[vdW-DF] Ru4CoNi3 (space group Imm2): net spin moment = 0.1 μB per atom
[LAK] InRh2Mn (space group P4/mmm), (001) in-plane biaxial strain of +2%, no out-of-plane cell relaxation: net spin moment = 1.2 μB per atom
[TASK] NiAuRb2F6 (space group Fm-3m): net spin moment = 0.1 μB per atom
[LAK] FeAgCo4 (space group Pmm2): net spin moment = 1.7 μB per atom
[HSE06] ReSrF6 (space group R-3m), in the BaReF6 lattice: net spin moment = 0.4 μB per atom
[BLYP] CuLiNaF6 (space group P-31c): net spin moment = 0.1 μB per atom
[r²SCAN] Co4IrTa (space group F-43m), +1.5% (001) biaxial strain: net spin moment = 1.3 μB per atom
[r²SCAN] VCo4Ga3 (space group Cmmm), Cmmm order with 33% unlike pairs: net spin moment = 0.3 μB per atom
[PBEsol+SOC] Pt5Eu (space group P6/mmm): net spin moment = 1.1 μB per atom
[r²SCAN] Ni5Pt3Mn2 (space group P4/mmm): net spin moment = 1.2 μB per atom
[PBE0] KNaMnCl6 (space group C2), spins 120° spiral: net spin moment = 0.0 μB per atom
[PBEsol] β-CrPO4, ferromagnetic (001) planes stacked antiferromagnetically: net spin moment = 0.0 μB per atom
[r²SCAN] Ni9Rh2Cr (space group P4/mmm): net spin moment = 0.9 μB per atom
[TM] VSi2C3 (space group Cmc21): net spin moment = 0.2 μB per atom
[PBEsol+SOC] LiNi5 (space group Cmmm): net spin moment = 0.4 μB per atom
[HISS] CrCo4Ga3 (space group P4/mmm): net spin moment = 0.9 μB per atom; vs experiment: CoCr0.25Ga0.75 (alloy): saturation moment per atom 0.35 μB (0 K, quenched, bulk magnetic measurements)